Calculated properties

With RPBE, we obtain for the MnP-type NiSi (110) twin boundary with Cu in place of Ni (number of solute atoms per unit GB area = 1.47 nm⁻²) (remark: not checked against measurements) a segregation energy from the same sort of site in bulk NiSi (negative if bound) (most stable site) of -0.26 eV.